Calculated properties

Crystal, System, Theory, Remark, Result
(101) face of α-cristobalite SiO2 carrying 4.9 NH2 per nm², "etch step (*O)Si(OH)3 + H2O(g) → *OH + Si(OH)4(g) (H2O breaking the last Si-O back bond; once the site has reacted with 2 H2O), in-plane cell area of 1.63 nm²", HSE06-D3(BJ)//r2SCAN+rVV10, "the surface is metastable, as it has a lower form", "calculated initial thin-slab band gap including surface states 6.09 eV; slab valence band maximum (VBM) including surface states, relative to vacuum, before reaction -6.80 eV; vacuum-referenced lowest unoccupied eigenvalue of the slab prior to the step -0.72 eV; calculated thin-slab energy gap at the reaction saddle point, taking surface states into account 6.23 eV; calculated E_g (thin slab with surface states, after the step, any gaseous product desorbed) 5.89 eV; slab HOMO energy vs. vacuum after reaction, with any gas-phase product removed -6.59 eV"
bare monoclinic HfO2(-111), "C atom (in C11H10Co2O5; bonded to O and Co, and to Hf of the surface) of the adsorbed product of the step CCTBA → CO* + C11H10Co2O5* (CCTBA dissociates at its Co-C bond), coverage 0.76 per nm²", r2SCAN ΔSCF on r2SCAN+rVV10 geometries, "not checked against measurements; the product may have lower forms; less sure, as electrons probably drifted into a level that the hole pulls down", "core-level C 1s binding-energy shift (relative to C bonded to O and Co in gaseous CCTBA, a mean over 6 such atoms) -0.91 eV; final-state (screening) part of the C 1s shift (relative to C bonded to O and Co in gaseous CCTBA, a mean over 6 such atoms) -1.20 eV"